When orthorhombic B4ScTi2 [Immm] is calculated with BEEF-vdW, the DOS near EF (about ±0.2 eV) is 0.470 states/eV per atom. We ran LAK on tetragonal molybdenum diboride [I41/amd] (keeping the TaB2 lattice) and found that its DOS near EF (about ±0.2 eV) is 0.456 states/eV per atom. When trigonal Ga3NPSb [P3m1] (under an applied pressure of 2 GPa) is calculated with LDA, the DOS near EF (about ±0.2 eV) is 0.175 states/eV per atom. When D022 titanium trialuminide is calculated with rMS-RPBEl, the DOS near EF (about ±0.2 eV) is 0.436 states/eV per atom and the ⟨vF⟩ is 4.732 10⁵ m/s. When tetragonal zirconium trialuminide [P4/mmm] is calculated with LDA, the DOS near EF (about ±0.2 eV) is 0.671 states/eV per atom and the ⟨vF⟩ is 4.560 10⁵ m/s. When tetragonal Ge2Sn [P4/nmm] (keeping the Ni2Sn lattice) is calculated with SCAN+rVV10, the DOS near EF (about ±0.2 eV) is 0.342 states/eV per atom. We ran PBEsol on orthorhombic Ag2Al2CuIr [F222] (keeping the Ru2IrCuAl2 lattice) and found that its DOS near EF (about ±0.2 eV) is 0.301 states/eV per atom, its ħω_p (directional average) is 5.783 eV and its direction-averaged ρλ is 11.91 10⁻¹⁶ Ω m². We ran PBEsol on hexagonal BaSn3Zn2 [P6/mmm] (remark: doubtful) and found that its DOS near EF (about ±0.2 eV) is 0.369 states/eV per atom.